{"formula": "the gas-phase protolysis RhCl3 + HBr → RhBrCl2 + HCl", "xc": "ωB97X-D3(BJ)", "remark": "a ground state's spin is unsure", "Rh-Br distance (new bond in the first product) [Å]": 2.29, "Rh-Br Mayer bond order (new bond in the first product)": 1.13, "Hirshfeld charge on the Rh in the first product [e]": 0.44}